Simulation summary

With r2SCAN, we obtain for orthorhombic RhZn5 (space group Cmmm) a Re(ε) at 633 nm of -3.4 and an imaginary dielectric function ε2(633 nm) of 14.